DFT results

amorphous InGaZnO4, Zn atom (bonded to 4 O; 3.58 Å from the defect) at an O vacancy holding one H (charge +1; as H on metal; the missing O was bonded to 1 Ga and 2 Zn; nearest metals Ga at 1.7 Å, Zn at 2.2 Å, Zn at 2.3 Å, Ga at 3.2 Å and Ga at 3.4 Å) by DFT (r2SCAN) (remark: not checked against measurements; a learned potential made the glass; without the cell's charged background, about 0.2 eV higher per unit of positive charge; with the core hole its sign may differ) -> initial-state contribution to the Zn 1s binding energy shift from the average over Zn atoms in the defect-free film -0.07 eV, initial-state zinc 1s core-electron binding energy minus that of the same atom without the defect -0.02 eV